First-principles data

compound  space group  case  method  conduction band minimum below the vacuum level [eV]  experimental value
Cd3MgTe4  I-42m, #121  (001) facet, a half layer of Cd termination above 2 Te, from the bulk band edges  hybrid DFT (HSE06)  3.74  -
Ga2HgSe2  R-3m, #166  (0001) facet, a half layer of Hg termination above Se, from the bulk band edges  r2SCAN+rVV10  4.11  -
CdBe4Te5  I-4m2  (100) surface, ending in CdBe4Te5 over CdBe4Te5, from the bulk band edges  r2SCAN+rVV10  3.16  -
GaScO3  P63cm, #185  (11-20) facet, Ga3O5 termination above O, from the bulk band edges  DFT (r2SCAN)  2.86  -
Sc4Ba3O9  R-3m, #166  (02-27) facet, Ba (out of Sc4Ba3O9) termination above Ba2Sc4O9 (out of Sc4Ba3O9) and Sc4Ba3O9, from the bulk band edges  DFT (r2SCAN)  -0.24  -
Ca2ScSbO6  P21/c  (010) surface, ending in 2 O over Ca, from the bulk band edges  DFT (r2SCAN)  2.50  -
CaAg2F6  P-1  (011) surface, ending in F over 2 F, from the bulk band edges  hybrid DFT (HSE06)  6.30  -
MnY6Ge2S14  P3, #143  (10-10) facet, S termination above S and Y, from the bulk band edges  hybrid DFT (HSE06)  3.48  -
BaGe2P2  P42mc  (001) surface, ending in half a plane of Ba over 2 Ge, from the bulk band edges  DFT (r2SCAN)  3.10  -
CoAg2Ba2O2Se2  I4/mmm, #139  (103) facet, a half layer of OSe2 termination above BaAg, from the bulk band edges  DFT (r2SCAN)  3.51  -
WO3  R-3c, #167  (11-20) facet, a half layer of W termination above O, from the bulk band edges  hybrid DFT (HSE06)  7.10  WO3 (P21/c): electron affinity = 6.4 eV
ScBiO3  C2/m, #12  (100) facet, O termination above Bi, from the bulk band edges  DFT (r2SCAN)  2.47  -
SnAu2BaS4  C2221, #20  (010) facet, Ba termination above 2 S, from the bulk band edges  hybrid DFT (HSE06)  2.98  -
RuCoSrO6  P312, #149  (10-11) facet, 2 O termination above Ru, from the bulk band edges  r2SCAN+U  5.48  -
Sb16Se21S3  P-1, #2  (001) facet, 4 Se termination above 4 Sb, from the bulk band edges  r2SCAN+rVV10  4.16  -
V3CaO8  C2/m, #12  (001) facet, a half layer of Ca termination above O, from the bulk band edges  hybrid DFT (HSE06)  3.82  -